Calculated properties

Calculations on V_Ge–P_Ge in Ge (germanium) (at the measured lattice, charge 0, spin 1/2, about Cs symmetry, nucleus: Ge with 3 Ge at 2.47 to 2.56 Å, 3.51 Å from the atom with the most spin, mean of 2 alike) with r2SCAN on HSE06 geometries (remark: probably depends on the cell's size; sensitive to the k-mesh; the isotropic part lacks core polarization) yield a ⁷³Ge Fermi contact hyperfine interaction of -31.5 MHz and a ⁷³Ge anisotropic hf coupling A_aniso (A∥ = A_iso + 2A_aniso) of -1.60 MHz.